Computed values

Compound	System	Theory	Remark	min E_seg vs. substitutional solute in bulk Ru (E_seg < 0: segregation favored) [eV]
hcp Ru Σ13 (31-40)[0001] symmetric tilt grain boundary containing Cu	1 solute atom per 0.83 nm²	RPBE	the same calculation in r2SCAN missed its lab check	-0.64